crystal  space group  system  method  remark  result
Si2 W1  I4/mmm  Si-site F at a (110) planar stacking fault (SF), R = 1/4[1-11]  RPBE on r²SCAN geometries  not checked against measurements; a lower structure may be missing  segregation energy (on the site nearest the fault plane, negative if bound) -0.269 eV
sulfur substituting for a single silicon atom 3.1 Å beneath the nickel-terminated (100) surface of delta-Ni2Si  -  indexed with b < a < c  r²SCAN+rVV10 on rescaled rev-vdW-DF2 geometries  the same calculation in rev-vdW-DF2 missed its lab check on pure metals  segregation energy (from the like site 3.5 Å deep, negative if this site is favored) -0.07 eV
C1 Si1  F-43m  Ge replacing C at the coherent twin interface with (111) twin plane, rotation twin, q = 0  HSE06 on r²SCAN geometries  not checked against measurements  segregation energy (on the site nearest the fault plane, negative if bound) -0.021 eV
GaAs  F-43m  Ge on As's site at the coherent twin boundary on (111), a rotation twin, charge -1  HSE06 on r²SCAN geometries (VASP)  not checked against measurements; uncertain by about 0.005 eV from the potential step across the fault  segregation energy (on the site nearest the fault plane, negative if bound, from the side of the polar fault on which the guest's energy is lower) 0.012 eV; segregation energy (on the lowest site near the fault, negative if bound, from the side of the polar fault on which the guest's energy is lower) 0.001 eV
Mo  Im-3m  Cd on Mo's site at the top of the slip by 1/2[1-11] on (110)  PBEsol on r²SCAN geometries  not checked against measurements  segregation energy (on the site nearest the fault plane, negative if bound) -0.708 eV
BN  F-43m  interstitial Cu at the intrinsic stacking fault on (111), charge +1  HSE06 on r²SCAN geometries  not checked against measurements  segregation energy (on the lowest site in the fault, negative if bound, from the side of the polar fault on which the guest's energy is lower) -0.749 eV
Al1 Ir1  Pm-3m  substitutional Fe on the Ir sublattice at an anti-phase boundary on (110), fault vector 1/2[1-11], slid laterally off the ideal configuration  r²SCAN  not checked against measurements; the reference site may not be converged; the guest's magnetic state differs between sites  segregation energy (on the site nearest the fault plane, negative if bound) 0.276 eV; segregation energy (on the lowest site near the fault, negative if bound) 0.273 eV
Re  P63/mmc  sulfur on a rhenium site at an I2-type (0001) stacking fault  PBEsol on r²SCAN geometries  not checked against measurements; the reference site may not be converged; a lower structure may be missing  segregation energy (on the site nearest the fault plane, negative if bound) 0.263 eV; segregation energy (on the lowest site near the fault, negative if bound) -0.076 eV
Ga1 N1  P63mc  Li interstitial at an extrinsic (0001) SF, q = +1  r²SCAN  not checked against measurements  segregation energy (on the lowest site in or beside the fault, negative if bound, from the side of the polar fault on which the guest's energy is lower) -0.250 eV
In1 Sb1  F-43m  C_In at the (111) intrinsic stacking fault, q = +1  r²SCAN (VASP)  not checked against measurements; the reference site may not be converged; uncertain by about 0.005 eV from the potential step across the fault  segregation energy (on the site nearest the fault plane, negative if bound, from the side of the polar fault on which the guest's energy is lower) 0.004 eV; segregation energy (on the lowest site near the fault, negative if bound, from the side of the polar fault on which the guest's energy is lower) -0.010 eV
TaSi2(10-12) slab with one Sn atom substituted at the Ta site 3.3 Å below its Si-terminated surface  -  -  r²SCAN+rVV10 on rescaled rev-vdW-DF2 geometries  the same calculation in rev-vdW-DF2 missed its lab check on pure metals; metastable, as a structure with a displaced host atom lies lower; reference state: metastable, as a structure with a displaced host atom lies lower  segregation energy (from the like site 4.2 Å deep, negative if this site is favored) -0.58 eV
O1 Zn1  P63mc  scandium on a zinc site at an I2-type (0001) stacking fault, q = +1  r²SCAN  not checked against measurements  segregation energy (on the site nearest the fault plane, negative if bound, from the side of the polar fault on which the guest's energy is lower) 0.142 eV; segregation energy (on the lowest site near the fault, negative if bound, from the side of the polar fault on which the guest's energy is lower) 0.003 eV